Calculated properties

SnV3Ge4 (tin vanadium germanide) [No. 215] was studied in PBE+rVV10L, where its energy of formation equals 0.76 eV per atom.
Within PBE, NaAuO2 [P-3m1] (remark: doubtful: it includes the strain energy of another functional's geometry) is found to have an energy of formation of -0.38 eV per atom.
Within PBEsol, cubic La2O3 [Ia-3] is found to have an energy of formation of -3.48 eV per atom. In experiments on La2O3 (P-3m1), the formation enthalpy is -1797 kJ/mol.
Within SevenNet-0+D3(BJ) (machine-learned potential), Mg2SiO4 [No. 55] is found to have an energy of formation of -2.81 eV per atom. In experiments on Mg2SiO4 (Pnma), the formation enthalpy is -2176.9 kJ/mol (single crystal, 298.15 K, HF solution calorimetry).
Within SevenNet-0 (machine-learned potential), KLaRuO4 (potassium lanthanum ruthenium oxide) [No. 107] is found to have an energy of formation of -1.99 eV per atom.
Sn2Si3Ge5 [No. 119] was studied in PBEsol, where its energy of formation equals 0.06 eV per atom.
Within SevenNet-0 (machine-learned potential), ZrGeO4 [No. 18] is found to have an energy of formation of -2.42 eV per atom.
CuSn2 [I4/mmm] was studied in PBE+D3(BJ), where its energy of formation equals 0.06 eV per atom.